First-principles data

| formula | case | theory | remark | harmonic vibrational wavenumber ν̃ [cm^-1] |
|---|---|---|---|---|
| α-cristobalite SiO2(101) with 4.9 single silanols per nm² | band of the torsion of OH bonded to Si (mixed with the wag of NH2 bonded to N and Ru; one mode per cell) at the reacting site after the step O-Ru(EtCp)* + N2H4 → O-Ru(NHNH2)* + EtCpH (earlier: Ru(EtCp)(dmpd) binds at O-H and loses dmpd as Hdmpd; dmpd = 2,4-dimethylpentadienyl), 1.6 nm² cell | rev-vdW-DF2 | such values missed their lab check in r2SCAN+rVV10; the product may have lower forms | 935 |